crystal & space group & system & theory & remark & result & experiment \\
\hline
CdS & P63mc & - & r2SCAN & - & me* 0.14 mₑ & CdS (phase not stated): electron mass = 0.21 m_e (averaged effective mass) \\
BaPb2Te3 & P-3m1 & (0001) biaxial strain, ε = -1% & AM05 & - & me* 0.18 mₑ & - \\
URu2Si2 & I4/mmm & - & PBEsol+U+SOC & not the ground state & N(E) within ~0.2 eV of EF 1.135 states/eV per atom; largest single-site spin moment (m_max) 1.290 Bohr magnetons; maximum on-site orbital magnetic moment (absolute value) 2.008 Bohr magnetons & ordered moment = 0.03 μB (for U, approximate saturation moment) \\
Ag8Li & P-3m1 & - & SG4 & - & atomic volume 16.5 Å3/atom & - \\
bcc Fe & Im-3m & uud state & LDA & - & N(E) within ~0.4 eV of EF 1.486 states/eV per atom; spin polarization near the Fermi level 9.08 %; largest single-site spin moment (m_max) 1.788 Bohr magnetons; ΔE vs. the FM-start solution 94.47 meV per Fe atom & Fe (bcc, Im-3m): ordered moment = 2.2 μB (for Fe, 0 K, neutron diffraction) \\
Cr3NbHf2N6 & P3m1 & - & r2SCAN & - & magnetic moment per atom 0.62 μB per atom & - \\
V3Ta2Al & P4/mmm & in the V3W2Al lattice & MS2 & - & N(E) within ~0.2 eV of EF 0.939 states/eV per atom & - \\
C10H12O8 & P-1 & - & r2SCAN+D3(BJ) & - & a-axis length 4.908 angstrom; b lattice parameter 7.201 angstrom; c-axis lattice parameter 8.591 angstrom; ρ_calc 1.530 g/cm³; mean distance to the closest neighbouring atom 1.167 angstrom; shortest C nearest-neighbour distance 1.082 angstrom & - \\